Within r2SCAN meta-GGA, Al0.7Ge0.3O1.65 in contact with GaN (remark: a learned potential made the glass) is found to have an insulator density of 3.229 g/cm³ and an insulator's optical permittivity of 2.636.
Sc0.7Mg0.3O1.35 in contact with 1L WS2 was studied in r2SCAN meta-GGA (remark: a learned potential made the glass; this method failed its lab check), where its insulator density equals 3.499 g/cm³ and its insulator's optical permittivity equals 3.841.